Compound, Symmetry, System, Functional, Remark, Substitution energy [eV]
AuRhNb6, "Pm-3, no. 200", "Pt incorporated on the Au sublattice, 1 out of 4", HSE, doubtful: it includes the strain energy of another functional's geometry, -1.5
AgCs4I3, "Cmmm, no. 65", "Se incorporated on the I sublattice (site 2 of 2), 1 out of 12", PET-OMat-S (machine-learned potential), -, 1.6
D03 AlCu3, -, "Pd incorporated on the Al sublattice, 1 out of 8", GGA-PBEsol, doubtful, 0.5
Zn2CdMgTe4, "P3m1, no. 156", "Se incorporated on the Te sublattice (next to 4 Zn), 1 out of 16", r²SCAN, -, -0.2